DFT results

- half-Heusler NaZnAs: AM05 volume 20 Å³/atom
- alpha-Hf, applied [0001]–[11-20] shear of +3%: r²SCAN (remark: doubtful) Fermi velocity averaged over the Fermi surface 4.238 10⁵ m/s
- antifluorite Ir2P: PET-OMAD-S (machine-learned potential) E_form -0.5 eV per atom
- Ru2Al3 [I4/mmm]: PBEsol E_form -0.7 eV per atom